[ωB97M-V/SMD//B3LYP-D4] second transition state in the aqueous oxidation of the Si-Ge bond of Si(OH)2-Ge on an edge of a ten-atom cage cut from silicon and capped with H, as on a (100) face, with Si elsewhere (a cluster model of SiGe) by HO2⁻, 3 further explicit waters, etchant at 1 mol/L, multistep oxidation; at this point: Ge-O forms, Si-Ge breaks, O-O breaks and H transfer: bond order (Wiberg) of the Si–Ge linkage to the departing fragment = 0.39, intrinsic atomic orbital partial charge on the central silicon atom = 1.41 e, intrinsic atomic orbital (IAO) charge of the departing germanium = -0.30 e
[ωB97M-V/SMD//B3LYP-D4] second transition state in the aqueous oxidation of the Si-Ge bond of Si(OH)F2-GeH3 (a cluster model of SiGe) by peracetic acid, 3 further explicit waters, etchant at 1 mol/L, multistep oxidation; at this point: Ge-O forms, Si-Ge breaks and O-O breaks: bond order (Wiberg) of the Si–Ge linkage to the departing fragment = 0.67, intrinsic atomic orbital partial charge on the central silicon atom = 1.72 e, intrinsic atomic orbital (IAO) charge of the departing germanium = 0.17 e